Computed values

Task: estimate the PET-OMAD-S (machine-learned potential) result for the tetragonal TaNbIn (100) surface (I4mm) (6.9 Å film).
Answer: surface energy γ 2.21 J m⁻²

Task: estimate the MACE-MPA-0 (machine-learned potential) result for the (11-20) surface of LaScO3 (P-6m2) (14.8 Å film).
Answer: surface energy γ 1.72 J m⁻²

Q: What does r²SCAN+D3(BJ) give for the (100) surface of IrGa2O6 (Pnnm) (9.0 Å film)?
A: The surface energy γ is 1.04 J m⁻².

Q: What does HSE06 give for the trigonal FeCo6Pd (11-20) surface (P3m1) (3.8 Å film) (remark: doubtful: it includes the strain energy of another functional's geometry)?
A: The surface energy γ is 1.60 J m⁻².

Q: What does SevenNet-l3i5 (machine-learned potential) give for the monoclinic ferric arsenate (010) surface (P21/c) (12.2 Å film) (remark: not the ground state)?
A: The surface energy γ is 0.58 J m⁻².

Q: What does PBEsol give for the triclinic Ag7Al3 (001) surface (P-1) (14.0 Å film)?
A: The surface energy γ is 1.29 J m⁻².

Q: What does HSE06 give for the (11-20) surface of GeSi6C (R3m) (3.7 Å film) (remark: doubtful: it includes the strain energy of another functional's geometry)?
A: The surface energy γ is 0.96 J m⁻².

Q: What does PBEsol give for the tetragonal ZrNi5Al4 (110) surface (P4/mmm) (6.1 Å film)?
A: The surface energy γ is 1.75 J m⁻².

Task: estimate the PET-OMat-S (machine-learned potential) result for the monoclinic AuAg4In (100) surface (C2/m) (4.3 Å film).
Answer: surface energy γ 0.85 J m⁻²

Task: estimate the PBEsol result for the (110) surface of Zr5RhZn4 (P4/mmm) (9.4 Å film).
Answer: surface energy γ 1.85 J m⁻²

Task: estimate the HSE06 result for the (001) surface of LiBiF4 (I41/a) (5.6 Å film).
Answer: surface energy γ 0.51 J m⁻²

Task: estimate the r2SCAN result for the (010) surface of Sc6As5Se (C2/m) (11.5 Å film).
Answer: surface energy γ 1.58 J m⁻²